Compound & System & Method & Remark & Result \\
\hline
methylated a-SiO$_{2}$ (SiOCH model) with 2.8 Si-CH$_{3}$ and 1.4 OH per nm² & reaction C4H12NSi* + H2 → C4H13NSi + H* at a full inhibitor layer of bis(dimethylamino)dimethylsilane (bound by SiMe2(NMe2)2 + H* → SiC4H12N* + C2H7N; 0.7 per nm²), at a gas pressure of 10 Pa, in a 1.45 nm² simulation cell & transition-state theory on r²SCAN+rVV10 & this method missed its lab check on layers' densities and losses; one patch of a glass that a learned potential made; the slab may have a lower form & decadic logarithm of the rate constant for release of the gaseous product from the surface in s⁻¹ at 250 °C 12.9; lg of the reactive collision probability at the surface at 250 °C -27.7 \\
amorphous TiO$_{2}$ with 4.1 OH/nm² & reaction C6H11O* + H* → C6H12O at a full inhibitor layer of 3-hexyne (bound by hexyne + H* → C6H11*; 2.7 per nm²), cell footprint 1.46 nm² & transition-state theory on r²SCAN+rVV10 & this method missed its lab check on layers' densities and losses; one patch of a glass that a learned potential made & decadic logarithm of the rate constant for release of the gaseous product from the surface in s⁻¹ at 250 °C 6.5 \\
Ge(100)-(2×1), with one H on each dimer atom & reaction Ge-H* + SiH3Me → Ge-SiH2Me* + H2 (SiH3Me = methylsilane), 1.28 nm² cell, gas at 10 Pa & transition-state theory on rev-vdW-DF2//r²SCAN+rVV10 & not checked against measurements; other bonds change too & decadic logarithm of the rate constant for release of the gaseous product from the surface in s⁻¹ at 250 °C 12.8 \\
amorphous Si3N4 with 4.3 NH2 and 4.3 NH per nm² & reaction [CHO2]* + Mo(CO)6 → [CHO2]Mo(CO)5* + CO at a full inhibitor layer of HCOOH (bound by HCOOH + NH2* → CHO2* + NH3; 4.3 per nm²), 1.16 nm² cell, gas at 10 Pa & transition-state theory on ωB97M-V//r²SCAN+rVV10 & not checked against measurements; its edge-sharing tetrahedra may be unusually reactive; one patch of a glass that a learned potential made; the separated products may be too high; the slab has a lower form; with estimated vibrations & decadic logarithm of the rate constant for release of the gaseous product from the surface in s⁻¹ at 250 °C 12.9 \\
amorphous Al$_{2}$O$_{3}$ with 7.2 OH/nm² & reaction C6H6N* + H* → aniline at a full inhibitor layer of aniline (bound by aniline + OH* → C6H6N* + H2O; 4.5 per nm²), cell footprint 1.11 nm² & transition-state theory on r²SCAN+rVV10 & this method missed its lab check on layers' densities and losses; one patch of a glass that a learned potential made; the slab has a lower form & decadic logarithm of the rate constant for release of the gaseous product from the surface in s⁻¹ at 250 °C 4.2 \\
Si(110) surface with each topmost Si atom capped by one hydrogen atom & reaction Si-H* + SiH4 → Si-SiH3* + H2, at a gas pressure of 10 Pa, in a 1.25 nm² simulation cell & transition-state theory on HSE06-D3(BJ)//r²SCAN+rVV10 & not checked against measurements & decadic logarithm of the rate constant for release of the gaseous product from the surface in s⁻¹ at 250 °C 11.7 \\
amorphous HfO$_{2}$ with 6.7 OH/nm² & reaction O-H* + Hf(NMe2)4 → O-Hf(NMe2)3* + HNMe2 (Hf(NMe2)4 = tetrakis(dimethylamido)hafnium) at a full inhibitor layer of methanesulfonic acid (bound by MeSO3H + OH* → CH3SO3* + H2O; 4.2 per nm²), at a gas pressure of 10 Pa, in a 1.19 nm² simulation cell & transition-state theory on ωB97M-V//r²SCAN+rVV10 & not checked against measurements; a surface atom is drawn up, over an unknown barrier; one patch of a glass that a learned potential made; other bonds change too; with estimated vibrations & decadic logarithm of the rate constant for release of the gaseous product from the surface in s⁻¹ at 250 °C 12.7 \\